* O at an interstitial site in amorphous Ga-Zn oxide (Ga:Zn = 1:2 at. ratio), at a site where it rests at charge 0 as a peroxide ion, with O bonded to Zn at 1.97 Å, Zn at 2.04 Å, Zn at 2.20 Å, and O bonded to Zn at 2.01 Å, Ga at 2.20 Å, Zn at 2.50 Å: HSE06 (relaxed in HSE06) (remark: a learned potential made the glass; not checked against measurements, and a related check on crystals missed; the RPA puts such levels lower in energy; one site in one model) transition level below conduction band (0/-2) 1.11 eV